Calculated properties

α-cristobalite SiO2(101) with 4.9 F per nm², C atom (bonded to 3 H and C; one of 2 alike) of intact adsorbed AlMe2(OiPr), coverage 0.61 per nm²; r2SCAN+rVV10; bond length C-H: 1.09 Å; bond length C-C: 1.51 Å; height above the adsorbate-free surface's top heavy atom: 1.7 Å
hydroxylated α-Al$_2$O$_3$(0001) with 15.3 bridging OH per nm², reaction O-H* + Sn(tBu)(NMe2)3 → O-Sn(tBu)(NMe2)2* + HNMe2 (first ligand exchange), simulation box cross-sectional area: 1.37 nm2; r2SCAN+rVV10 (remark: not checked against measurements; other bonds change too); reaction energy (from the separated reactants to the separated products): -1.17 eV
BiSbTe$_3$ (#10), Hf-for-Sb substitution (HfSb), atomically ordered alloy; DD-RSH-CAM; distance from the Hf atom to its nearest neighbour, Te (charge +1): 2.91 Å; displacement of the Hf atom from the lattice site (charge +1): 0.17 Å
tantalum nitride (#187), WC-type crystal, [2$\bar{1}$$\bar{1}$3] tensile test, cell otherwise free to relax; r2SCAN meta-GGA (remark: past the first instability in r2SCAN); true tensile stress (at 15% tensile strain): 48.0 GPa; true tensile stress (at 17.5% tensile strain): 48.8 GPa; true tensile stress (at 20% tensile strain): 48.1 GPa; true tensile stress (at 22.5% tensile strain): 46.1 GPa